Hg2ZnTe3 (No. 9), temperature: 300, mass of: Hg, mass: 112.4
functional: Boltzmann equation in r2SCAN+rVV10, with Hg's mass set to 112.4
share of the lattice thermal conductivity that is tunnelling between modes at 300 K by the Boltzmann equation in r2SCAN, with one element's mass changed: 15.29 %
share of the heat-carrying phonons' scattering that is by four-phonon collisions at 300 K by the Boltzmann equation in r2SCAN, with one element's mass changed: 34.5 %
free path beyond which half of the heat is carried at 300 K by the Boltzmann equation in r2SCAN, with one element's mass changed: 21.7 nm
lattice thermal conductivity along a at 300 K by the Boltzmann equation in r2SCAN, with one element's mass changed: 0.93 W/(m K)
lattice thermal conductivity along b at 300 K by the Boltzmann equation in r2SCAN, with one element's mass changed: 0.75 W/(m K)
lattice thermal conductivity along c at 300 K by the Boltzmann equation in r2SCAN, with one element's mass changed: 0.88 W/(m K)

CaTeO4 (No. 60), temperature: 300, mass of: Ca, mass: 87.6
functional: Boltzmann equation in r2SCAN, with Ca's mass set to 87.6
share of the lattice thermal conductivity that is tunnelling between modes at 300 K by the Boltzmann equation in r2SCAN, with one element's mass changed: 5.00 %
share of the heat-carrying phonons' scattering that is by four-phonon collisions at 300 K by the Boltzmann equation in r2SCAN, with one element's mass changed: 4.0 %
free path beyond which half of the heat is carried at 300 K by the Boltzmann equation in r2SCAN, with one element's mass changed: 43.4 nm
lattice thermal conductivity along a at 300 K by the Boltzmann equation in r2SCAN, with one element's mass changed: 4.61 W/(m K)
lattice thermal conductivity along b at 300 K by the Boltzmann equation in r2SCAN, with one element's mass changed: 3.43 W/(m K)
lattice thermal conductivity along c at 300 K by the Boltzmann equation in r2SCAN, with one element's mass changed: 6.96 W/(m K)